Simulation summary

AgSr2 (Pnnm), external pressure of 4 GPa / r2SCAN meta-GGA / density of states within about 0.2 eV of the Fermi level 0.705 states/eV per atom
AuInZr (P63mc) / HSEsol / density of states within about 0.2 eV of the Fermi level 0.216 states/eV per atom
LaCuAs (P63/mmc), on the lattice of LaAgAs / DFT-LDA / density of states within about 0.2 eV of the Fermi level 0.914 states/eV per atom
InPt7 (Fm-3m) / mBEEF (remark: doubtful) / density of states within about 0.2 eV of the Fermi level 1.023 states/eV per atom
Ba2Cu2CoO2Se2 (I4/mmm) / DFT (PBEsol) / density of states within about 0.2 eV of the Fermi level 0.449 states/eV per atom / spin polarisation near the Fermi level -56.30 % / shear modulus (Hill average) 38.35 GPa / Young's modulus (Hill average) 98.59 GPa / elastic constant C11 134.0 GPa / elastic constant C12 57.01 GPa
tetragonal Pt2Si, under biaxial strain of -1.2% in the (100) plane / BLYP / density of states within about 0.2 eV of the Fermi level 0.258 states/eV per atom / mean Fermi velocity 10.50 10⁵ m/s / energy relative to the unstrained cell 2.177 meV/atom / mean in-plane stress, positive in tension -1.783 GPa
Mo5NbRu2 (I4/mmm) / rev-vdW-DF2 / density of states within about 0.2 eV of the Fermi level 1.225 states/eV per atom
Ca2PdCuN2 (Pmmm) / HSE06 hybrid DFT / density of states within about 0.2 eV of the Fermi level 0.188 states/eV per atom
Mo2NiRu3 (P-6m2), applied [11-20]–[1-100] shear of +4.5% / HISS / density of states within about 0.2 eV of the Fermi level 0.594 states/eV per atom / spin polarisation near the Fermi level -3.03 % / largest spin moment on one atom 0.971 μB
Mo4ScTa (F-43m) / r2SCAN meta-GGA / density of states within about 0.2 eV of the Fermi level 0.460 states/eV per atom / Drude plasma energy (mean over directions) 4.888 eV / resistivity times mean free path, ρλ (mean over directions) 13.30 10⁻¹⁶ Ω m²
B19 NbPt, applied [010]–[001] shear of +3.6% / PBEsol+SOC / density of states within about 0.2 eV of the Fermi level 0.878 states/eV per atom / mean Fermi velocity 3.806 10⁵ m/s
AuCuZr (I4mm) / r2SCAN meta-GGA / density of states within about 0.2 eV of the Fermi level 0.526 states/eV per atom / mean Fermi velocity 2.314 10⁵ m/s / shear modulus (Hill average) 36.39 GPa / Young's modulus (Hill average) 100.9 GPa / elastic constant C11 158.3 GPa / elastic constant C12 146.5 GPa
NbAl (Fd-3m), on the lattice of WAl / MS2 / density of states within about 0.2 eV of the Fermi level 0.736 states/eV per atom / mean Fermi velocity 4.086 10⁵ m/s
Hf3Si2 (P4/mbm), +1% biaxial strain in the (001) plane, other dimensions held / r2SCAN meta-GGA / density of states within about 0.2 eV of the Fermi level 0.645 states/eV per atom / energy relative to the unstrained cell 4.201 meV/atom / mean in-plane stress, positive in tension 3.588 GPa
InMgRbSr (F-43m), constrained to the BaSrMgIn lattice / optB86b-vdW / density of states within about 0.2 eV of the Fermi level 0.931 states/eV per atom / mean Fermi velocity 3.979 10⁵ m/s
CdI2-type PdTe2, under uniaxial strain of -2.25% in the [0001] direction / HSE06 hybrid DFT / density of states within about 0.2 eV of the Fermi level 0.392 states/eV per atom / mean Fermi velocity 7.070 10⁵ m/s / energy relative to the unstrained cell 2.224 meV/atom / uniaxial stress, positive in tension -1.370 GPa
BaBiO6Pt (P312), under uniaxial strain of +1% in the [11-20] direction / r2SCAN meta-GGA / density of states within about 0.2 eV of the Fermi level 0.870 states/eV per atom / energy relative to the unstrained cell 0.449 meV/atom / uniaxial stress, positive in tension 0.916 GPa
Ag4CuIr (I422) / WC / density of states within about 0.2 eV of the Fermi level 0.547 states/eV per atom
ZrAgIn2 (P4/mmm) / WC / density of states within about 0.2 eV of the Fermi level 0.395 states/eV per atom / mean Fermi velocity 5.695 10⁵ m/s
Li3Te (Pm-3m), constrained to the Ag3Te lattice / r2SCAN meta-GGA / density of states within about 0.2 eV of the Fermi level 0.184 states/eV per atom / Drude plasma energy (mean over directions) 3.673 eV / resistivity times mean free path, ρλ (mean over directions) 27.51 10⁻¹⁶ Ω m²
FeGa2Mn (Fm-3m) / DFT (PBEsol) / density of states within about 0.2 eV of the Fermi level 1.054 states/eV per atom / mean Fermi velocity 2.121 10⁵ m/s / spin polarisation near the Fermi level -69.88 % / shear modulus (Hill average) 41.52 GPa / Young's modulus (Hill average) 115.1 GPa / elastic constant C11 182.1 GPa
AlMo4Pt3 (Amm2) / HSE03+SOC / density of states within about 0.2 eV of the Fermi level 0.483 states/eV per atom
Ag3La2Sc (P4/mmm) / HSE06 hybrid DFT / density of states within about 0.2 eV of the Fermi level 0.690 states/eV per atom / shear modulus (Hill average) 19.51 GPa / Young's modulus (Hill average) 52.52 GPa / elastic constant C11 65.29 GPa / elastic constant C12 46.51 GPa / elastic constant C13 53.10 GPa
BaHfAs2 (R-3m) / revTPSS / density of states within about 0.2 eV of the Fermi level 0.182 states/eV per atom / mean Fermi velocity 5.786 10⁵ m/s
YAu2Ge2 (I4/mmm), on the lattice of YPd2Ge2 / DFT (PBEsol) / density of states within about 0.2 eV of the Fermi level 0.236 states/eV per atom
Nb2VZn (P4/mmm) / rSCAN / density of states within about 0.2 eV of the Fermi level 0.824 states/eV per atom / mean Fermi velocity 3.453 10⁵ m/s
Nb5Ni (Cmmm) / r2SCAN meta-GGA / density of states within about 0.2 eV of the Fermi level 0.943 states/eV per atom
PdSi2YZn (I-4m2) / DFT-LDA / density of states within about 0.2 eV of the Fermi level 0.198 states/eV per atom
Cd2SSe2Sn2Te (Pmm2), constrained to the Sn2Pb2SSe2Te lattice / HSE06 hybrid DFT / density of states within about 0.2 eV of the Fermi level 0.165 states/eV per atom
Mg4IrCu (I422) / HSE06 hybrid DFT / density of states within about 0.2 eV of the Fermi level 0.144 states/eV per atom
AgN2Pd (P63/mmc) / r2SCAN+rVV10 / density of states within about 0.2 eV of the Fermi level 0.819 states/eV per atom
LaPRu (P4/nmm) / HISS / density of states within about 0.2 eV of the Fermi level 0.239 states/eV per atom